- Si(111) surface with its remaining dangling bonds terminated by H, reaction Si2H6(g) → Si2H5* + H* (dissociative adsorption) at two neighbouring top atoms (bare Si and bare Si), cell cross-section 1.15 nm² parallel to the surface: transition-state theory on rev-vdW-DF2//r2SCAN+rVV10 (remark: r2SCAN+rVV10 missed its lab check on barriers; the saddle may be that of another motion) log10 of the gas-surface reaction rate in s⁻¹ per free site at a reactant gas pressure of 1 Torr and 600 °C 4.2, log10 of the gas-surface reaction rate in s⁻¹ per free site at a reactant gas pressure of 1 Torr and 800 °C 3.8, log10 of the gas-surface reaction rate in s⁻¹ per free site at a reactant gas pressure of 1 Torr and 1000 °C 3.6, log₁₀ of the first-order rate constant for reaction from the adsorbed state, in s⁻¹, at 400 °C 11.5, log₁₀ of the first-order rate constant for reaction from the adsorbed state, in s⁻¹, at 600 °C 11.5, log₁₀ of the first-order rate constant for reaction from the adsorbed state, in s⁻¹, at 800 °C 11.6
- α-cristobalite SiO2(101) with 4.9 single silanols per nm², reaction O-SiH3* + N2O → O-SiH2(OH)* + N2 (oxidant's insertion; following O-H* + SiH3(NiPr2) → O-SiH3* + HNiPr2; the grafted Si is bonded to one O of the surface), 1.63 nm² cell: transition-state theory on ωB97M-V//r2SCAN+rVV10 with a CCSD(T) cluster correction (remark: not checked against measurements) log10 of the gas-surface reaction rate in s⁻¹ per free site at a reactant gas pressure of 1 Torr and 100 °C -21.4, log10 of the gas-surface reaction rate in s⁻¹ per free site at a reactant gas pressure of 1 Torr and 200 °C -16.2, log10 of the gas-surface reaction rate in s⁻¹ per free site at a reactant gas pressure of 1 Torr and 300 °C -12.7, log10 of the gas-surface reaction rate in s⁻¹ per free site at a reactant gas pressure of 1 Torr and 400 °C -10.3, log₁₀ of the first-order rate constant for reaction from the adsorbed state, in s⁻¹, at 100 °C -15.5, log₁₀ of the first-order rate constant for reaction from the adsorbed state, in s⁻¹, at 200 °C -9.6